[r2SCAN] amorphous In-Ga-O with In:Ga = 3:1, In atom (bonded to 5 O; 3.37 Å from the defect) at interstitial H (charge +1; as a hydroxyl; nearest metals Ga at 2.4 Å, In at 2.6 Å, In at 2.7 Å, In at 2.8 Å and In at 3.1 Å) (remark: such values missed their lab check, which had only other elements; a learned potential made the glass): quadrupole coupling C_Q of ¹¹⁵In = -353 MHz, field-gradient asymmetry η = 0.57
[r²SCAN with semicore states] amorphous In-Zn-O with In:Zn = 5:1, In atom (bonded to 4 O at 2.03 to 2.12 Å), defect-free quenched configuration #7 (remark: such values missed their lab check, which had only other elements; a learned potential made the glass): quadrupole coupling C_Q of ¹¹⁵In = 347 MHz
[LAK on r²SCAN geometries] amorphous In-Zn-O with In:Zn = 2:1, In atom (bonded to 5 O; to 6 O without the defect; 3.23 Å from the defect) at interstitial H (charge -1; as H on metal; nearest metals In at 1.8 Å, In at 1.9 Å, Zn at 2.9 Å, In at 3.0 Å and In at 3.2 Å) (remark: such values missed their lab check, which had only other elements; a learned potential made the glass; usually not the lowest form at this charge): quadrupole coupling C_Q of ¹¹⁵In = -260 MHz
[LAK on r²SCAN geometries] amorphous In-Ga-Zn-O (In:Ga:Zn = 3:2:1), In atom (bonded to 5 O; 3.01 Å from the defect) at interstitial H (charge -1; as a hydroxyl; nearest metals Ga at 2.4 Å, In at 2.8 Å, In at 3.0 Å, In at 3.2 Å and Ga at 3.2 Å) (remark: such values missed their lab check, which had only other elements; a learned potential made the glass; it may ionize in a larger cell; metals trap two of the electrons, and in HSE06 such forms are almost never as stable as charge +1; includes a lasting rearrangement of the glass): quadrupole coupling C_Q of ¹¹⁵In = 99 MHz
[r²SCAN with semicore states] amorphous In-Ga-O with In:Ga = 2:1, In atom (bonded to 6 O at 2.13 to 2.34 Å), defect-free quenched configuration #5 (remark: such values missed their lab check, which had only other elements; a learned potential made the glass): quadrupole coupling C_Q of ¹¹⁵In = 148 MHz
[LAK on r²SCAN geometries] amorphous In-Ga-Zn-O (In:Ga:Zn = 3:1:1), In atom (bonded to 6 O; 3.54 Å from the defect) (the higher in coupling of 2 such) at an O vacancy with one H 2.1 Å away (charge -1; as H on metal; the missing O was bonded to 1 In and 3 Zn; the metals nearest to the vacant site are Zn at 1.6 Å, Zn at 1.9 Å, In at 2.0 Å, Zn at 2.7 Å and Zn at 3.3 Å) (remark: such values missed their lab check, which had only other elements; a learned potential made the glass; it may ionize in a larger cell; metals trap two of the electrons, and in HSE06 such forms are almost never as stable as charge +1): quadrupole coupling C_Q of ¹¹⁵In = 216 MHz
[r²SCAN with semicore states] In2O3 in the amorphous state, In atom (bonded to 5 O at 2.12 to 2.18 Å) (the lower in coupling of 2 such), defect-free quenched configuration #7 (remark: such values missed their lab check, which had only other elements; a learned potential made the glass): quadrupole coupling C_Q of ¹¹⁵In = 282 MHz
[r2SCAN] amorphous In-Ga-Zn oxide (In:Ga:Zn = 4:1:1), In atom (bonded to 5 O; to 6 O without the defect; 2.56 Å from the defect) at an O vacancy (charge +2; the missing O was bonded to 4 In; nearest metals In at 2.0 Å, In at 2.3 Å, In at 2.5 Å, In at 2.6 Å and In at 3.1 Å) (remark: such values missed their lab check, which had only other elements; a learned potential made the glass; includes a lasting rearrangement of the glass): quadrupole coupling C_Q of ¹¹⁵In = 273 MHz, field-gradient asymmetry η = 0.62